First-principles data

the aqueous cleavage of the Si-O bond of Si(CH2CH2CF3)(OH)2-OSiH3 (a cluster model of a low-k film or a silane's monolayer) by HF with H3O⁺, 3 further explicit waters, etchant at 1 mol/L, its parts already together, associative path | ωB97M-V/C-PCM//B3LYP-D4 (remark: this method missed its lab check; the change with temperature is unreliable) | log10 of the reaction rate per bond in 1/s from the Eyring equation at 80 °C with the preassociated etchant complex at 1 M: -0.7
aqueous cleavage of the Si-Si bond of Si(OSiH3)2(SiH3)-SiH3 (a cluster model of silicon under its native oxide) by F⁻, 3 further explicit waters, etchant at 1 mol/L, associative path | r2SCAN-D4/SMD//B3LYP-D4 (remark: this method missed its lab check; the change with temperature is unreliable; B3LYP-D4 and ωB97M-V disagree, so the saddle may be misplaced) | log10(k_Eyring/s⁻¹) per bond at 80 °C with 1 mol/L etchant: 2.5
Ge-Si bond breaking by OH⁻(aq) in SiGe modeled as a Ge(OH)F2-SiH3 cluster, 3 further explicit waters, etchant at 1 mol/L, associative path | r2SCAN-D4/SMD//B3LYP-D4 (remark: this method missed its lab check; the change with temperature is unreliable; ωB97M-V's barriers for Ge and SiGe are far above those from measured etch rates) | log10(k_Eyring/s⁻¹) per bond at 80 °C with 1 mol/L etchant: -8.7
aqueous-phase attack of the HF2⁻ ion that cleaves the Si–N bond of SiF3-NHSiH3 (a cluster representing silicon nitride), 1 further explicit water, etchant at 1 mol/L, associative path | PBE0-D3(BJ)/SMD//B3LYP-D4 (remark: this method missed its lab check; the change with temperature is unreliable; with so few waters the barrier may be far off; ωB97M-V's Si-N barriers are far below those from measured etch rates) | log10(k_Eyring/s⁻¹) per bond at 80 °C with 1 mol/L etchant: 7.9